| compound | symmetry | theory | net moment [μB per atom] |
|---|---|---|---|
| CrXeF6 | P21/c | r²SCAN+U+rVV10 | 0.0 |
| CoFe₂Ni₆Y₃ | #166 | r2SCAN | 0.6 |